## ordered Mg₀.₁₂₅Zn₀.₈₇₅Te [F4̄3m]
r2SCAN results
high-frequency dielectric constant ε∞ (r2SCAN): 7.44

## Tl₂AgAl₃Si₃O₁₂ [Cc]
r2SCAN results
high-frequency dielectric constant ε∞ (r2SCAN): 2.62

## InGaAlSb₃ [Imm2]
r2SCAN results
high-frequency dielectric constant ε∞ (r2SCAN): 13.20

## SiO2 [Ibam]
r2SCAN results
high-frequency dielectric constant ε∞ (r2SCAN): 2.34
experimental value: SiO2 (amorphous): electronic permittivity = 2.13